Computed values

Q: What does DFT (LDA) give for Pt1 S2 Se2 Sn1 in Pm?
A: The electron effective mass m* is 0.53 m_e.

Q: What does r2SCAN+rVV10 give for ordered GeSe0.75Te0.25 in Pm (uniaxial [010] strain of -0.8%)?
A: The electron effective mass m* is 0.28 m_e.

Task: estimate the DFT-PBEsol result for Ba2 Br1 Ga1 O3 in P4/nmm (at 6 GPa).
Answer: electron effective mass m* 0.37 m_e

Q: What does mBJ give for Be1 Fe1 Si1 in I4mm?
A: The electron effective mass m* is 1.48 m_e.